At the HSE06 hybrid DFT level, a Si dangling bond (backed by two Si and one Ge) with added NH2 near the interface of HfO2/SiO2 on Si0.75Ge0.25(001) strained to Si (0.5 Å into the Si0.75Ge0.25 from interface 1, the upper (001) face of Si0.75Ge0.25 against SiO2) (remark: one site in one model; shallow levels aren't counted; a lower structure may be missing; its depth differs with its charge) shows a lowest-energy charge state over the entire Si0.75Ge0.25 bandgap of 0.00 e.
According to HISS, a Si dangling bond (backed by two Si and one O) with added NH2 near the interface of SiO2 on Si0.75Ge0.25(001) strained to Si (0.8 Å into the Si0.75Ge0.25 from interface 2) (remark: one site in one model; shallow levels aren't counted; a lower structure may be missing; its depth differs with its charge) has a lowest-energy charge state over the entire Si0.75Ge0.25 bandgap of 0.00 e.
According to TASK, B on Si's site with added H near the interface of pseudomorphic Si0.75Ge0.25 on Si(001) (0.7 Å into the Si from interface 1) (remark: one site in one model; shallow levels aren't counted) has a lowest-energy charge state over the entire Si0.75Ge0.25 bandgap of 0.00 e.